crystal; space group; case; theory; mean density of states in a window of roughly ±0.2 eV centred on E_F [states/eV per atom]; ⟨v_F⟩ [10⁵ m/s]; electron spin polarization in an energy window around E_F [%]; largest atomic spin magnetic moment [Bohr magnetons]; ΔE vs. the undeformed cell [meV/atom]; uniaxial stress (+ tensile, − compressive) [GPa]
orthorhombic GdNi; Cmcm, No. 63; ε_[001] = -2.4%, uniaxial; DFT-PBE; 0.796; 3.658; 1.29; 6.853; 1.502; -0.902